First-principles data

Task: estimate the r2SCAN meta-GGA result for SnPd5Mg2 in Pbam, #55.
Answer: ε_1 at 633 nm -12 and Im(ε) at 633 nm 20

Q: What does r2SCAN meta-GGA give for Sc4PdZn3 in P4/mmm?
A: The ε_1 at 633 nm is -2.2 and the Im(ε) at 633 nm is 13.